Computed values

1. gas-phase dissociative electron attachment e⁻ + ZnCl(NMe2) → Zn(NMe2) + Cl⁻: r²SCAN-D4//ωB97X-D3(BJ) (remark: not checked against measurements) thermochemical onset at 0 K 0.96 eV
2. ion-pair production in the gas phase (e + CoH(CO) → Co(CO)⁺ + H⁻ + e): PBE0-D3(BJ)//ωB97X-D3(BJ) (remark: not checked against measurements) thermochemical onset at 0 K 9.20 eV